First-principles data

At the ωB97M-V//r2SCAN+rVV10 level, Mo(CO)6 adsorbed on a full inhibitor layer of ethanol (bound by EtOH + OH* → C2H5O* + H2O; 5.4 per nm²) on amorphous Al2O3 with 7.2 OH per nm² (1.11 nm² cell) (remark: not checked against measurements; one patch of a glass that a learned potential made; the slab has a lower form) shows an adsorption energy of the intact molecule, negative when bound of -0.66 eV.

At the RPBE//r2SCAN+rVV10 level, butanethiol adsorbed on Ru(0001), with a full layer of H in fcc hollows (1.01 nm² cell) (remark: not checked against measurements) shows an adsorption energy of the intact molecule, negative when bound of 0.41 eV.

According to rev-vdW-DF2//r2SCAN+rVV10, tricarbonyl(cycloheptatriene)molybdenum adsorbed on a full inhibitor layer of trimethoxy(propyl)silane (bound by Si(nPr)(OMe)3 + H* → SiC5H13O2* + CH4O; 2.8 per nm²), less one molecule per cell, on a-SiO2 with a surface OH coverage of 4.1 per nm² (1.45 nm² of surface per supercell) (remark: not checked against measurements; one patch of a glass that a learned potential made; the slab has a lower form) has an adsorption energy of the intact molecule, negative when bound of -0.87 eV.

At the r2SCAN+rVV10 level, Mo(CO)6 adsorbed on a full inhibitor layer of acetic acid (bound by AcOH + NH2* → C2H3O2* + NH3; 4.3 per nm²), less one molecule per cell, on amorphous Si3N4 with surface densities of 4.3 NH2 and 4.3 NH per nm² (1.16 nm² of surface per supercell) (remark: not checked against measurements; one patch of a glass that a learned potential made; the slab has a lower form) shows an adsorption energy of the intact molecule, negative when bound of -0.63 eV.

According to rev-vdW-DF2//r2SCAN+rVV10, tricarbonyl(trimethylenemethane)ruthenium adsorbed on a full inhibitor layer of butylphosphonic acid (bound by BuPO3H2 → PC4H10O3* + ½ H2; 5.4 per nm²), less one molecule per cell, on Cu (111), bare (1.48 nm² of surface per supercell) (remark: not checked against measurements; the reference layer relaxed to a lower form) has an adsorption energy of the intact molecule, negative when bound of -0.34 eV.

According to optB88-vdW//r2SCAN+rVV10, MoO2Cl2 adsorbed on a full inhibitor layer of butanal (bound by butanal → C4H7O* + ½ H2; 4.0 per nm²), less one molecule per cell, on W (110), bare (1.48 nm² of surface per supercell) (remark: not checked against measurements) has an adsorption energy of the intact molecule, negative when bound of -3.75 eV.

According to r2SCAN+rVV10, HfCl4 adsorbed on a full inhibitor layer of pyrrole (bound by pyrrole + OH* → C4H4N* + H2O; 3.3 per nm²) on a-HfO2 with a surface OH coverage of 6.7 per nm² (1.19 nm² of surface per supercell) (remark: not checked against measurements; one patch of a glass that a learned potential made) has an adsorption energy of the intact molecule, negative when bound of -0.94 eV.

According to r2SCAN+rVV10, bis(cyclopentadienyl)ruthenium adsorbed on a full inhibitor layer of ethanol (bound by EtOH → C2H5O* + ½ H2; 6.7 per nm²) on bare (100) face of TiN (1.78 nm² of surface per supercell) (remark: not checked against measurements) has an adsorption energy of the intact molecule, negative when bound of -0.50 eV.

According to rev-vdW-DF2//r2SCAN+rVV10, tricarbonyl(trimethylenemethane)ruthenium adsorbed on a full inhibitor layer of bis(dimethylamino)dimethylsilane (bound by SiMe2(NMe2)2 → SiC6H17N2* + ½ H2; 2.0 per nm²) on Mo (110), bare (1.54 nm² of surface per supercell) (remark: not checked against measurements; it binds more strongly between the inhibitors) has an adsorption energy of the intact molecule, negative when bound of -0.38 eV.